DFT results

r2SCAN gives interstitial F at the coincidence interface of C54 TiSi2(001) with bcc Ta(110) (most stable interstitial site, one solute atom per 1.18 nm², matched at 6:15 surface cells, rotated by 10.7°, Ta strained by 1.6% and 0.2%, with a the shortest axis and c the longest) (remark: not checked against measurements; an idealized interface, with no sites tried inside the Ta) a segregation energy referenced to an interstitial site in bulk TiSi2 (negative values favor segregation) of -1.92 eV.
r2SCAN gives interstitial N at the coincidence interface of C54 TiSi2(001) with Ru(0001) (most stable interstitial site, one solute atom per 0.79 nm², matched at 1:3 surface cells, rotated by 29.9°, Ru strained by 2% and 1.4%, with a the shortest axis and c the longest) (remark: not checked against measurements; an idealized interface, with no sites tried inside the Ru) a segregation energy referenced to an interstitial site in bulk TiSi2 (negative values favor segregation) of -0.33 eV.